Simulation summary

gas-phase silyl group transfer between MoOCl4 and Si2Cl6 producing MoO(SiCl3)Cl3 and SiCl4 by ωB97M-V//ωB97X-D3(BJ) (remark: not checked against measurements) => ΔH‡(298 K) relative to separated reactants on the singlet surface 185.0 kJ/mol
gas-phase reaction AlH2(SH) → AlH + H2S by ωB97M(2)//PBE0-D3(BJ) (remark: not checked against measurements) => one-step enthalpic barrier at 298 K 290.4 kJ/mol
gas-phase reaction Y(nPr)3 → YH(nPr)2 + propene by ωB97M(2)//PBE0-D3(BJ) (remark: not checked against measurements; the saddle lies below the separated products) => one-step enthalpic barrier at 298 K 70.4 kJ/mol
gas-phase oxidative addition of HCl to IrCl(CO)3 to form IrHCl2(CO)3 by CCSD(T)//ωB97X-D3(BJ) (remark: the same calculation in ωB97M-V missed its lab check on activation energies; its basis overbinds saddles with such heavy atoms, so the barrier is probably too low) => ΔH‡(298 K) relative to separated reactants on the singlet surface 84.8 kJ/mol
the gas-phase reaction SnH3(NEt2) → SnH4 + EtN=CHMe by ωB97M(2)//PBE0-D3(BJ) (remark: not checked against measurements) => one-step enthalpic barrier at 298 K 251.8 kJ/mol
the gas-phase reaction BH2(tBu) → BH3 + Me2C=CH2 by ωB97M-V//PBE0-D3(BJ) in PySCF (remark: this method missed its lab check; the saddle lies below the separated products) => one-step enthalpic barrier at 298 K 71.7 kJ/mol
the gas-phase reaction HF + SiCl(OSiH3)3 → HCl + SiF(OSiH3)3, second reactant: a molecular model of a chloride; surface modeled: silica by CCSD(T)//ωB97X-D3(BJ) (remark: not checked against measurements) => ΔH‡(298 K) relative to separated reactants on the singlet surface 117.5 kJ/mol
gas-phase reaction GeMe3(OtBu) → GeMe3(OH) + Me2C=CH2 by PBE0-D3(BJ) (remark: not checked against measurements) => one-step enthalpic barrier at 298 K 237.2 kJ/mol, ΔS^‡ for one step at 298 K, 1 bar 16 J/(mol K)
gas-phase reaction Hf(NEt2)4 → Hf(NHEt)(NEt2)3 + C2H4 by r2SCAN-D4//PBE0-D3(BJ) (remark: not checked against measurements) => one-step enthalpic barrier at 298 K 253.0 kJ/mol
gas-phase reaction WCl5 + SiF(OSiH3)3 → WCl4F + SiCl(OSiH3)3, second reactant: a molecular model of a fluoride; surface modeled: silica by ωB97M-V//ωB97X-D3(BJ) (remark: not checked against measurements; strong spin-orbit coupling is left out) => ΔH‡(298 K) relative to separated reactants on the doublet surface 62.9 kJ/mol
gas-phase reaction Ge(NHMe)4 → GeH(NHMe)3 + HN=CH2 by ωB97M(2)//PBE0-D3(BJ) (remark: not checked against measurements) => one-step enthalpic barrier at 298 K 310.9 kJ/mol
gas-phase protolysis Ru(EtCp)2 + N2H4 → Ru(NH2NH)(EtCp) + EtCpH, EtCpH: 1-ethylcyclopentadiene by r2SCAN-D4//ωB97X-D3(BJ) (remark: the same calculation in ωB97M-V missed its lab check on activation energies; the saddle lies below the separated products; part of the path wasn't followed, so the barrier may be higher) => ΔH‡(298 K) relative to separated reactants on the singlet surface 157.9 kJ/mol
gas-phase abstraction pathway from MoBr4 + CH3 to MoBr3 + CH3Br by ωB97M-V//ωB97X-D3(BJ) (remark: this method missed its lab check on activation energies) => ΔH‡(298 K) from separated reactants on the quartet surface 24.8 kJ/mol
protonolysis reaction TaI5(g) + HCl(g) → TaClI4(g) + HI(g) by CCSD(T)//ωB97X-D3(BJ) (remark: the same calculation in ωB97M-V missed its lab check on activation energies; its basis overbinds saddles with such heavy atoms, so the barrier is probably too low) => ΔH‡(298 K) relative to separated reactants on the singlet surface 14.5 kJ/mol
protonolysis reaction MoO2Br2(g) + HI(g) → MoO2BrI(g) + HBr(g) by ωB97M-V//ωB97X-D3(BJ) (remark: this method missed its lab check on activation energies) => ΔH‡(298 K) relative to separated reactants on the singlet surface 61.7 kJ/mol
gas-phase reaction SbH2(NHtBu) → SbH + tBuNH2 by ωB97M-V//PBE0-D3(BJ) (remark: not checked against measurements; the products need a change of spin) => one-step enthalpic barrier at 298 K 179.5 kJ/mol, ΔG^‡ for one step at 298 K, 1 bar 179 kJ/mol, ΔG^‡ for one step at 500 K, 1 bar 180 kJ/mol, ΔG^‡ for one step at 700 K, 1 bar 181 kJ/mol
gas-phase oxidative addition Rh(C2H4)Cp + CH4 → RhH(C2H4)(CH3)Cp by CCSD(T)//ωB97X-D3(BJ) (remark: the same calculation in ωB97M-V missed its lab check on activation energies; its basis overbinds saddles with such heavy atoms, so the barrier is probably too low) => ΔH‡(298 K) relative to separated reactants on the singlet surface -12.9 kJ/mol
gas-phase abstraction Ir(EtCp)(cod) + OH → Ir(cyclo[CH2CH2CHCHCH2CHCHCH])(EtCp) + H2O, cod: 1,5-cyclooctadiene by PBE0-D3(BJ)//ωB97X-D3(BJ) (remark: the same calculation in ωB97M-V missed its lab check on activation energies) => ΔH‡(298 K) relative to separated reactants on the doublet surface -31.4 kJ/mol
gas-phase reaction Ge(iBu)4 → GeH(iBu)3 + Me2C=CH2 by PBE0-D3(BJ) (remark: not checked against measurements) => one-step enthalpic barrier at 298 K 340.6 kJ/mol, ΔS^‡ for one step at 298 K, 1 bar 8 J/(mol K)
the gas-phase reaction CH3C(CH2)OH → CH3CCH + H2O by ωB97M-V//PBE0-D3(BJ) (remark: this method missed its lab check on main-group barriers) => enthalpy barrier at 298 K for one step 326.3 kJ/mol
gas-phase reaction ZrF4 + H2O → ZrF3(OH) + HF by ωB97M-V//PBE0-D3(BJ) (remark: not checked against measurements; the saddle lies below the separated products; the barrier from the reactants' complex may be much higher) => Δ‡H (one step, 298 K, from separated reactants) 5.1 kJ/mol, one-step Gibbs activation energy at 298 K and 1 bar with respect to the free reactants 44 kJ/mol, one-step Gibbs activation energy at 500 K and 1 bar with respect to the free reactants 71 kJ/mol, one-step Gibbs activation energy at 700 K and 1 bar with respect to the free reactants 99 kJ/mol
WOF4 + CH3OH → W(CH3O)(OH)F4 (addition, gas phase) by ωB97M-V//ωB97X-D3(BJ) (ωB97X-V for some structures) (remark: not checked against measurements) => ΔH‡(298 K) relative to separated reactants on the singlet surface 46.6 kJ/mol
gas-phase reaction V(NEt2)4 → VH(NEt2)3 + EtN=CHMe by PBE0-D3(BJ) (remark: not checked against measurements) => one-step enthalpic barrier at 298 K 206.1 kJ/mol, ΔS^‡ for one step at 298 K, 1 bar -17 J/(mol K)
gas-phase reaction AlH2(NMe2) → AlH3 + MeN=CH2 by CCSD(T)//PBE0-D3(BJ) (remark: not checked against measurements; the saddle lies below the separated products) => one-step enthalpic barrier at 298 K 163.3 kJ/mol